DFT-PBEsol run on (100)-oriented Ge2 Pd1 Ru1 surface (P2₁), thickness t = 9.7 Å finished: electronic density of states near the Fermi level (within about 0.2 eV) = 0.336 states/eV per atom
DFT-PBE run on MnFeGaBi (Pmn21) finished: electronic density of states near the Fermi level (within about 0.2 eV) = 0.646 states/eV per atom, spin polarisation of the electronic states near the Fermi level = -13.19 %, maximum local spin moment = 2.570 Bohr magnetons
DFT-PBEsol run on Ba2SrSi6 (P-3m1), (11-20) surface, 8.0 Å film (remark: doubtful) finished: electronic density of states near the Fermi level (within about 0.2 eV) = 0.331 states/eV per atom
DFT-PBEsol run on (001)-oriented rocksalt yttrium monoantimonide surface, thickness t = 9.2 Å finished: electronic density of states near the Fermi level (within about 0.2 eV) = 0.137 states/eV per atom
DFT-PBEsol run on (110)-oriented Co1 Mn1 surface (Pm3̄m), thickness t = 4.0 Å finished: electronic density of states near the Fermi level (within about 0.2 eV) = 1.579 states/eV per atom, spin polarisation of the electronic states near the Fermi level = 42.84 %, maximum local spin moment = 2.964 Bohr magnetons
DFT-PBEsol run on (010)-oriented Mo1 N2 Ti3 surface (Imm2), thickness t = 8.3 Å finished: electronic density of states near the Fermi level (within about 0.2 eV) = 0.870 states/eV per atom
DFT-PBEsol run on Ag2F (P-3m1), (11-20) surface, 7.2 Å film finished: electronic density of states near the Fermi level (within about 0.2 eV) = 0.137 states/eV per atom
DFT-r2SCAN run on Th1 Tl3 (Pm3̄m) (remark: doubtful) finished: electronic density of states near the Fermi level (within about 0.2 eV) = 0.683 states/eV per atom, Fermi-surface average of v_F = 5.650 10⁵ m/s
DFT-PBE run on (100)-oriented As1 Cs1 Fe2 Si1 surface (I4mm), thickness t = 5.5 Å finished: electronic density of states near the Fermi level (within about 0.2 eV) = 0.444 states/eV per atom, spin polarisation of the electronic states near the Fermi level = -15.53 %, maximum local spin moment = 2.448 Bohr magnetons
r²SCAN+rVV10 run on (111)-oriented Al3 Cu1 surface (Pm3̄m), thickness t = 6.7 Å (remark: doubtful) finished: electronic density of states near the Fermi level (within about 0.2 eV) = 0.374 states/eV per atom
PBE+D4 run on (101)-oriented θ-Al₂Cu surface, thickness t = 9.5 Å finished: electronic density of states near the Fermi level (within about 0.2 eV) = 0.393 states/eV per atom
DFT-PBE run on (100)-oriented Pb1 Sc1 Y1 surface (I4/mmm), thickness t = 4.5 Å finished: electronic density of states near the Fermi level (within about 0.2 eV) = 1.722 states/eV per atom